First-principles data

Compound; System; Theory; Remark; Result
(001)-oriented polar orthorhombic Hf0.5Zr0.5O2 (space group Pca2_1) between short-circuited oxygen-terminated IrO2(100) electrodes; 8 cation planes thick, ordered alloy, rutile IrO2 strained to fit the film, abrupt single-domain model, polarization counted from cubic fluorite, with 1/2 O added for each outermost cation at its top interface, polarized toward the top interface, reached by spontaneous reversal from the opposite polarity; PBEsol with a finer k-mesh on r2SCAN+rVV10 geometries; "not checked against measurements; the reference film became distorted at an interface; includes any change in the interface's reconstruction"; energy change from the stoichiometric interface (relative to O2 at 0 K, uncorrected, with the stoichiometric capacitor polarized the opposite way) -0.34 eV per O added
a shorted capacitor of polar (Pca21) HfO2 (001) between Mo(110) electrodes; 8 cation planes thick, bcc Mo strained to fit the film, abrupt single-domain model, polarization counted from cubic fluorite, with 1/2 O added for each outermost cation at its top interface, polarized away from the top interface; PBEsol on r2SCAN+rVV10 geometries; "not checked against measurements; includes any change in the interface's reconstruction"; ΔE vs. stoichiometric interface (ref. O2, 0 K, no correction) -4.03 eV per O added
a shorted capacitor of polar (Pca21) Hf0.5Zr0.5O2 (001) between O-ended RuO2(100) electrodes; 8 cation planes thick, ordered alloy, rutile RuO2 strained to fit the film, abrupt single-domain model, polarization counted from cubic fluorite, with 1 O added for each outermost cation at its top interface, polarized away from the top interface; LDA on r2SCAN+rVV10 geometries; "not checked against measurements; an energy is sensitive to spin; the reference film became distorted at an interface; includes any change in the interface's reconstruction"; ΔE vs. stoichiometric interface (ref. O2, 0 K, no correction) 0.17 eV per O added